r2SCAN+U run on Ca₇Cu₈NiO₁₆ (calcium copper nickel oxide) (space group Amm2) finished: compression modulus = 126 GPa
r2SCANh run on Cd7InP16 (space group P1), no spin finished: V/N = 23.4 Å3/atom
DFT (r2SCAN) run on NaScPd2 (space group Fm-3m) finished: V/N = 17.4 Å3/atom
r2SCAN+rVV10 run on Sr₃Cl₂F₄ (space group Amm2), (1 2 0) slab (remark: perhaps lowered by a distortion) finished: surface energy γ = 0.63 J/m2
DFT (r2SCAN) run on Mg8Rh4BeB23 (space group Pm), neutral Mg vacancy finished: vacancy-induced Δμ_tot = 0.00 Bohr magnetons
DFT (r2SCAN) run on CrZr3N6 (space group Cmc21), (110) surface, no spin finished: surface energy γ = 1.19 J/m2
r2SCAN+rVV10 run on NaGaS₂ (sodium gallium sulfide) (space group C2/c) finished: V/N = 21.4 Å3/atom
r2SCAN+rVV10 run on Sc₂O₂Te (space group C2/c) finished: E_f = -3.09 eV/atom
DFT (r2SCAN) run on HfTiN (hafnium titanium nitride) (space group Cmmm) finished: compression modulus = 208 GPa
DFT (r2SCAN) run on In₃TaS₄ (indium tantalum sulfide) (space group I4̄3m) finished: V/N = 27.9 Å3/atom
an optimally tuned hybrid with spin-orbit coupling run on Li₂MgHfO₄ (lithium magnesium hafnium oxide) (space group P4̄m2) finished: computed band gap Eg = 6.51 eV
DFT (r2SCAN) run on MnTi₂O₆ (manganese titanium oxide) (space group Pbcn), neutral O monovacancy, μ_O at the O-rich limit finished: energy of formation = 3.03 eV
DFT (r2SCAN) run on Cr₃Nb₉S₁₆ (chromium niobium sulfide) (space group C2/m) finished: E_f = -1.19 eV/atom
DFT (r2SCAN) run on W-Mo compound W₄Mo (space group I4/mmm), (1 0 5) slab finished: surface energy γ = 3.42 J/m2
DFT (r2SCAN) run on Nd₃Ni₆Si₂ (neodymium nickel silicide) (space group Im3̄m) finished: V/N = 16.0 Å3/atom
r2SCANh run on Ru₂Nb₃O₁₀ (ruthenium niobium oxide) (space group P4₂/mnm) finished: V/N = 11.2 Å3/atom
r2SCANh run on Sr₃Bi₂Al₂O₃ (strontium bismuth aluminum oxide) (space group P6̄2c) finished: computed band gap Eg = 2.10 eV
DFT (r2SCAN) run on Ba₅O(PO₄)₃ (space group P6₃/m) finished: computed band gap Eg = 1.56 eV
DFT (r2SCAN) run on ScZr₃N (scandium zirconium nitride) (space group Pm3̄m) finished: shear modulus = 64 GPa, modulus of elasticity in tension = 164 GPa
r2SCAN+rVV10 run on Cd3(SH)S2Cl (space group Pm) finished: computed band gap Eg = 2.06 eV
RPBE run on Th-Pt compound ThPt₃ (space group Cmcm), (1 3 0) slab finished: RPBE-calculated oxygen adsorption energy ΔE_O* = -1.32 eV, *CO adsorption energy ΔE from RPBE = -1.25 eV, ΔE(*O) − ΔE(*CO) (GGA-RPBE) = -0.07 eV
r2SCAN+DMFT at 600 K with a fixed double counting, paramagnetic run on Rh-Fe-Ga compound Rh₂FeGa (space group I4/mmm), double counting: fixed, kelvin: 600 finished: gap in the paramagnetic DMFT spectral function = 0.0 eV, largest long-lived local moment of the paramagnet along a single axis from dynamical mean-field theory = 2.90 Bohr magnetons, largest equal-time local moment along one axis in DMFT = 3.08 Bohr magnetons
DFT (r2SCAN) run on Er-Ru-Pd compound Er₆RuPd₂ (space group P6̄2m) finished: ρ = 10.25 g/cm³, decomposition energy ΔEd (compound minus competing phases) = 46 meV atom⁻¹, Fermi-level density of states = 1.13 per eV per atom
DFT (r2SCAN) run on BaRuO4 (space group I41/amd) finished: mean specific surface energy of the Wulff polyhedron = 0.33 J/m2, surface area fraction of the dominant form on the equilibrium crystal shape = 67 %, particle flatness (Wulff model) = 1, equilibrium crystal shape (ECS) elongation = 1.78, particle sphericity from the Wulff construction = 0.84, ΔEf (5 nm particle) = -1.722 eV/atom
DFT (r2SCAN) run on Al₃W₄N₈ (aluminum tungsten nitride) (space group P6₃/mmc) finished: ρ = 10.73 g/cm³, decomposition energy ΔEd (compound minus competing phases) = 95 meV atom⁻¹, cohesion energy = 6.27 eV/atom, Fermi-level density of states = 0.16 per eV per atom
DFT (r2SCAN) run on Tb3Ir2Ge3 (space group Cmcm) finished: E_f = -1.02 eV/atom
DFT (r2SCAN) run on SnB2O4 (space group R-3) finished: E_f = -2.15 eV/atom
DFT (r2SCAN) run on Mg-Zr-Rh compound Mg₂ZrRh₂ (space group I4/mmm) finished: shear modulus = 54 GPa, modulus of elasticity in tension = 136 GPa
DFT (r2SCAN) run on Cr₂Ti₂N₅ (chromium titanium nitride) (space group C2/m), (0 0 1) slab finished: surface energy γ = 1.32 J/m2
DFT (r2SCAN) run on La₈Pd₈Sn₄H (lanthanum palladium tin hydride) (space group Amm2) finished: ρ = 8.11 g/cm³, cohesion energy = 4.71 eV/atom, Fermi-level density of states = 0.425 per eV per atom
DFT (r2SCAN) run on Be₂BO₂(BO₃) (space group Ima2) finished: ρ = 2.62 g/cm³, decomposition energy ΔEd (compound minus competing phases) = 10 meV atom⁻¹, cohesion energy = 6.55 eV/atom
DFT (r2SCAN) run on Sr2RuTaO6 (space group P21/c) finished: shear modulus = 75 GPa, modulus of elasticity in tension = 199 GPa